Computed values

crystal; space group; case; functional; remark; result
TiAu3Zn2 intermetallic; P4/mmm; (110) slab, 6.5 Å thick film; DFT-r2SCAN; -; "mean density of states in a window of roughly ±0.2 eV centred on EF 0.505 states/eV per atom; DOS spin polarization near EF 26.52 %; maximum local spin moment 1.192 μB"
CuGe4; P3121; -; DFT-PBEsol; -; ΔEf 0.15 eV per atom
ZrTiSi2Se2; P4mm; neutral Se interstitial, 48-atom cell, from the pure elements; DFT-r2SCAN; doubtful; defect formation enthalpy ΔHf 5.16 eV
magnesium aluminum selenide (MgAl2Se4); -; 2D sheet; mBEEF; -; "calculated maximum gap around the Fermi energy 2.042 eV; calculated E_LUMO − E_HOMO 2.042 eV"
lithium palladium bromide (Li2PdBr6); P-31m; V_Br (q = 0), 27-atom supercell; HISS; -; "calculated maximum gap around the Fermi energy 2.037 eV; calculated E_LUMO − E_HOMO 2.037 eV; total spin magnetic moment of the cell 1 μB; maximum local spin moment 0.458 μB"
Pt9Zn2Sn; P4/mmm; neutral Pt vacancy (site 4 of 4), 24-atom cell; DFT-r2SCAN; -; mean density of states in a window of roughly ±0.4 eV centred on EF 0.648 states/eV per atom
HfZr2S6; -; Sb substituting for Hf in a sheet, 1 in 4; HSE12s; -; "calculated maximum gap around the Fermi energy 0.975 eV; total spin magnetic moment of the cell 1 μB; maximum local spin moment 0.194 μB"
ordered Sr0.8Ca0.2Te; I4/mmm; -; DFT-r2SCAN; -; average volume per atom 36.7 Å3/atom
RhPt3; I4/mmm; Au substituting for Rh, 1 in 8; DFT-HSE06; -; mean density of states in a window of roughly ±0.4 eV centred on EF 1.199 states/eV per atom
In2Ga5GeP2As6; P1; dopants close together; PET-MAD-S 1.6 (machine-learned potential); -; E(pair) − E(isolated defects) 0.157 eV
Ba3Sr3Ca8; P-1; neutral Ca vacancy (next to 2 Ba, 6 Ca and 4 Sr), 28-atom cell, from the pure elements; r2SCAN+rVV10; -; defect formation enthalpy ΔHf 1.15 eV
barium lanthanum ruthenium oxide (Ba2LaRuO6); P-1; Y_Ba, 1 in every 6 substituted; DFT-PBEsol; not the ground state; total spin magnetic moment of the cell 8 μB